First-principles data

Calculations on a neutral zinc-site vacancy (V_Zn) (site 1 of 8) in Zn4S2SeTe (P3m1) (48 atoms per supercell, pure elements as reference) with r2SCAN+SOC (remark: doubtful: it includes the strain energy of another functional's geometry) yield a formation energy E_f of 2.24 eV.
With PBEsol+DMFT, we obtain for FeLiO3 (R-3) a maximum long-time d-shell magnetic moment in the paramagnetic phase of 2.804 Bohr magnetons and a largest equal-time local magnetic moment of any d shell of 3.077 Bohr magnetons.
With r²SCAN, we obtain for Al5N3As2 (C2) a V/N of 14.3 Å3/atom.
With GGA-PBEsol, we obtain for ordered Sr0.25Ca0.75Cu (P3m1) a V/N of 26.6 Å3/atom.
With HSE, we obtain for a neutral Ga vacancy in Hf2GaN (R3m) (28-atom cell) an average DOS within approximately ±0.4 eV of the Fermi level of 0.357 states/eV per atom.
Calculations on YLa4Ca (P4/mmm) with HSE (remark: doubtful: it includes the strain energy of another functional's geometry) yield a ΔHf of 0.03 eV per atom.
Calculations on a neutral tellurium-site vacancy (V_Te) in a sheet of PdCr2Te6 (36 atoms per supercell) with HSE yield a workfunction of 5.45 eV.
With HSE, we obtain for CaSrGeS4 (Fdd2) a V/N of 26.4 Å3/atom.
Calculations on a neutral phosphorus-site vacancy (V_P) (site 6 of 8) in AlGa5In2P8 (P3m1) (48 atoms per supercell, pure elements as reference) with HSE (remark: doubtful: it includes the strain energy of another functional's geometry) yield a formation energy E_f of 3.66 eV.
Calculations on PtMoTa2 (P4/mmm) with GGA-PBEsol yield an average DOS within approximately ±0.4 eV of the Fermi level of 0.792 states/eV per atom.
Calculations on ordered CdSe0.5Te0.5 (110) (I-42d) (4.4-Å-thick slab) with GGA-PBEsol yield a surface energy γ of 0.25 J m-2.
With HSE, we obtain for AlGaPd (100) (I4mm) (5.0-Å-thick slab) a workfunction of 4.63 eV.